acetic acid adsorbed on a free monolayer of WSe2, non-dissociative adsorption, θ = 0.66 nm⁻² | RPBE-D3//r2SCAN+rVV10 (remark: not checked against measurements) | E_ad (negative values indicate attraction to the surface): -0.32 eV
BCl₃ adsorbed on Ru(0001)-(2×2)-O with 0.25 ML O in hcp hollows, non-dissociative adsorption, θ = 0.99 nm⁻² | vdW-DF2 (remark: not checked against measurements; at best metastable, as a reacted form is lower in r2SCAN+rVV10) | E_ad (negative values indicate attraction to the surface): -0.08 eV
Al(acac)Cl₂ adsorbed on Al/Rh-terminated RhAl(110), acac: acetylacetonate | rev-vdW-DF2 (remark: this method missed its lab check) | adsorption energy, with more negative values meaning stronger binding: -1.65 eV | energy of formation from Al(s), CH₄(g), H₂O(g), HCl(g) and H₂(g): -0.55 eV
Mo(N(CH3)2)4 adsorbed on Mo(110) precovered with 14.3 Si per nm², 1.75 nm² surface supercell | optB88-vdW//rev-vdW-DF2 (remark: the same calculation in rev-vdW-DF2 missed its lab check on clean surfaces; includes a transfer of charge that depends on the cell, and is probably overstated) | adsorption energy, with more negative values meaning stronger binding: -1.50 eV
cyclic CH(CH₂CH₃)CH₂CH₂CH₂CH₂ adsorbed on the Rh(211) surface | optB88-vdW//rev-vdW-DF2 (remark: the same calculation in rev-vdW-DF2 missed its lab check) | adsorption energy, with more negative values meaning stronger binding: -1.11 eV | formation energy referenced to gas-phase CH₄ and H₂: 3.55 eV
Hf(OMe)4 adsorbed on Si0.5Ge0.5(100)-(2×1), with one H on each dimer atom, non-dissociative adsorption, θ = 0.82 nm⁻² | rev-vdW-DF2//r2SCAN+rVV10 (remark: not checked against measurements; one random arrangement of the alloy; counts from the monomer, though the vapour can be largely dimers; at best metastable, as a reacted form is lower in r2SCAN+rVV10) | E_ad (negative values indicate attraction to the surface): -0.44 eV
HfF₄ adsorbed on the hydroxylated monoclinic ZrO₂ (-111) surface (4.5 bridging OH/nm²), non-dissociative adsorption, θ = 0.75 nm⁻² | HSE06-D3//r2SCAN+rVV10 (remark: not checked against measurements; a bond of the surface opens) | E_ad (negative values indicate attraction to the surface): -3.87 eV
atomic O adsorbed on fluorinated MgO(111), with 13.1 bridging F per nm², adsorbate loading of 1.09 per nm² | HSE06-D3//r2SCAN+rVV10 (remark: not checked against measurements; a bond of the surface opens) | E_ad (negative values indicate attraction to the surface): -0.31 eV | E_ads (vs. ½ O₂): 2.41 eV
AlN(10-10) with one NH₂ on each top Al and one H on each top N, with adsorbed TiCl₄, non-dissociative adsorption, θ = 1.08 nm⁻² | rev-vdW-DF2//r2SCAN+rVV10 (remark: not checked against measurements) | E_ad (negative values indicate attraction to the surface): -1.39 eV
SiCl₄ on Si(111) terminated by one Cl atom per surface Si atom, non-dissociative adsorption, θ = 0.87 nm⁻² | r2SCAN+rVV10 (remark: not checked against measurements) | E_ad (negative values indicate attraction to the surface): -0.30 eV
atomic O adsorbed on a free monolayer of WS2, coverage 0.72 per nm² | RPBE-D3//r2SCAN+rVV10 (remark: not checked against measurements) | E_ad (negative values indicate attraction to the surface): -3.23 eV | E_ads (vs. ½ O₂): -0.33 eV
surface-bound SiCl₂I₂ on silicon-terminated Mo₃Si(110) | rev-vdW-DF2 (remark: this method missed its lab check) | adsorption energy, with more negative values meaning stronger binding: -2.15 eV | reaction energy of formation from gaseous HCl, SiH₄, HI and H₂: -5.01 eV
adsorbed TiI₄ on the silicon-terminated (111) surface of C54-phase TiSi₂ already bearing 10.3 chlorine adatoms per square nanometer, 1.36 nm² surface supercell | rev-vdW-DF2 (remark: this method missed its lab check on clean surfaces; the surface itself rearranges; the layer rearranges into a lower form than its reference; it may split as it lands; the layer has a lower arrangement that the search missed; may include a further rebuilding of the surface) | adsorption energy, with more negative values meaning stronger binding: -0.58 eV
Ta(NtBu)(NEt2)3 adsorbed on β-Si3N4(0001) with 6.0 NH2 and 6.0 NH per nm², coverage 0.67 per nm², intact | ωB97M-V//r2SCAN+rVV10 (remark: not checked against measurements) | E_ad (negative values indicate attraction to the surface): -1.09 eV
O3 adsorbed on a free monolayer of h-BN, coverage 0.74 per nm², intact | ωB97M-V//r2SCAN+rVV10 (remark: not checked against measurements) | E_ad (negative values indicate attraction to the surface): -0.18 eV
surface-bound AlH₂I on aluminum-terminated Al₃Ta(110) | rev-vdW-DF2 (remark: this method missed its lab check) | adsorption energy, with more negative values meaning stronger binding: -2.28 eV | formation energy (reference species: Al(s), HI(g), H₂(g)): -2.34 eV